First-principles data

r²SCAN+rVV10 with HSE06 band edges predicts that Fd-3m Si (110) deposited on F-43m GaP (110) (remark: this method missed its lab check) has a conduction band discontinuity ΔE_c (positive if higher in Si) of -0.74 eV. When the interface of Si with GaP is measured, the conduction band offset is 0.33 eV (GaP's edge is the higher, (110) face, amorphous or crystalline Si on GaP(110), photoemission).
HSE06 gives I-42d CuInS2(110) on F-43m AlP(110) (remark: this method missed its lab check) a conduction band discontinuity ΔE_c (positive if higher in CuInS2) of -0.73 eV.
r²SCAN+rVV10 with dielectric-dependent hybrid r²SCAN band edges gives Fd-3m Si (110) deposited on F-43m AlP (110) (remark: this method missed its lab check) a conduction band discontinuity ΔE_c (positive if higher in Si) of -0.17 eV.
HSE06 predicts that Fd-3m Ge (110) deposited on F-43m CdS (110) (remark: this method missed its lab check) has a conduction band discontinuity ΔE_c (positive if higher in Ge) of 0.44 eV. Measurements on the interface of Ge with CdS find a conduction band offset of 0 eV (in size, amorphous Ge on cleaved CdS, photoemission).
r²SCAN+rVV10 with HSE06 band edges gives F-43m CdSe (110) deposited on I-42d CuInTe2 (110) (remark: this method missed its lab check) a conduction band discontinuity ΔE_c (positive if higher in CdSe) of -0.45 eV.
HSE06 predicts that I-42d CuGaTe2 (110) deposited on F-43m CdS (110) (remark: this method missed its lab check) has a conduction band discontinuity ΔE_c (positive if higher in CuGaTe2) of 0.85 eV.
r²SCAN+rVV10 with dielectric-dependent hybrid r²SCAN band edges gives I-42d CuInS2 (110) deposited on F-43m ZnSe (110) (remark: this method missed its lab check) a conduction band discontinuity ΔE_c (positive if higher in CuInS2) of -0.88 eV.
r²SCAN+rVV10 with HSE06 band edges predicts that Pa-3 PtAs2 (100) deposited on F-43m GaSb (100) has a conduction band discontinuity ΔE_c (positive if higher in PtAs2) of -0.09 eV.
r²SCAN+rVV10 with HSE06 band edges gives F-43m AlAs (110) deposited on F-43m InP (110) (remark: this method missed its lab check) a conduction band discontinuity ΔE_c (positive if higher in AlAs) of 0.39 eV.
HSE06 gives F-43m ZnTe (110) deposited on I-42d CuAlTe2 (110) (remark: this method missed its lab check) a conduction band discontinuity ΔE_c (positive if higher in ZnTe) of -0.30 eV.
r²SCAN+rVV10 with dielectric-dependent hybrid r²SCAN band edges gives F-43m GaAs (110) deposited on I-42d CuGaSe2 (110) (remark: this method missed its lab check) a conduction band discontinuity ΔE_c (positive if higher in GaAs) of 0.22 eV.
r²SCAN+rVV10 with HSE06 band edges predicts that Fd-3m Si (110) deposited on F-43m GaAs (110) (remark: this method missed its lab check) has a conduction band discontinuity ΔE_c (positive if higher in Si) of -0.52 eV. As measured, the interface of Si with GaAs has a conduction band offset of 0.19 eV (GaAs's edge is the higher, (110) face, amorphous Si on GaAs(110), photoemission).
HSE06 predicts that I-42d CuInS2 (110) deposited on I-42d CuAlSe2 (110), coincidence cell 2 (remark: this method missed its lab check) has a conduction band discontinuity ΔE_c (positive if higher in CuInS2) of -1.18 eV.
r²SCAN+rVV10 with dielectric-dependent hybrid r²SCAN band edges gives F-43m CdSe (100) deposited on F-43m ZnTe (100), coincidence cell 2 (remark: this method missed its lab check) a conduction band discontinuity ΔE_c (positive if higher in CdSe) of -1.47 eV. Experiment gives the interface of ZnTe with CdSe a conduction band offset of 1.35 eV (ZnTe's edge is the higher, film).
r²SCAN+rVV10 with dielectric-dependent hybrid r²SCAN band edges predicts that I-42d CuGaTe2(110) on I-42d CuInSe2(110) (remark: this method missed its lab check) has a conduction band discontinuity ΔE_c (positive if higher in CuGaTe2) of 0.93 eV.
r²SCAN+rVV10 predicts that Fm-3m KCl (100) deposited on Fd-3m Si (100) (remark: this method missed its lab check) has a conduction band discontinuity ΔE_c (positive if higher in KCl) of 1.85 eV.
r²SCAN+rVV10 with dielectric-dependent hybrid r²SCAN band edges gives F-43m SiC (110) deposited on F-43m GaN (110) (remark: this method missed its lab check) a conduction band discontinuity ΔE_c (positive if higher in SiC) of -0.08 eV. When the interface of SiC with GaN is measured, the conduction band offset is 0.62 eV (in size, on 6H-SiC, type-II).
r²SCAN+rVV10 with HSE06 band edges predicts that F-43m InAs (110) deposited on F-43m CdSe (110) (remark: this method missed its lab check) has a conduction band discontinuity ΔE_c (positive if higher in InAs) of -0.29 eV.
HSE06 predicts that F-43m AlSb (100) deposited on F-43m InAs (100), coincidence cell 3 (remark: this method missed its lab check) has a conduction band discontinuity ΔE_c (positive if higher in AlSb) of 1.51 eV. As measured, the interface of AlSb with InAs has a conduction band offset of 1.35 eV (AlSb's edge is the higher, 300 K).
r²SCAN+rVV10 with dielectric-dependent hybrid r²SCAN band edges gives I-42d CuInTe2 (110) deposited on I-42d CuGaTe2 (110) (remark: this method missed its lab check) a conduction band discontinuity ΔE_c (positive if higher in CuInTe2) of -0.37 eV.
HSE06 gives F-43m BeSe (110) deposited on I-42d CuGaS2 (110) (remark: this method missed its lab check) a conduction band discontinuity ΔE_c (positive if higher in BeSe) of 0.71 eV.
r²SCAN+rVV10 with HSE06 band edges gives Pbcm CaNb2O4 (100) deposited on Pa-3 PtAs2 (100) a conduction band discontinuity ΔE_c (positive if higher in CaNb2O4) of 1.49 eV.
HSE06 predicts that Fm-3m MgO (100) deposited on P42/mnm TiO2 (100) (remark: this method missed its lab check) has a conduction band discontinuity ΔE_c (positive if higher in MgO) of 3.03 eV.
HSE06 gives F-43m SiC(110) on F-43m BP(110) (remark: this method missed its lab check) a conduction band discontinuity ΔE_c (positive if higher in SiC) of -1.36 eV.